At the r2SCAN+rVV10 level, Si2H6 adsorption on OH- and H-covered Si(100)-2×1, one OH and one H per dimer, all OH on the same side of the row (coverage 0.85 per nm², intact) (remark: at best metastable, as a reacted form is lower in r2SCAN+rVV10) shows an adsorption-induced vacuum level shift of 0.11 eV.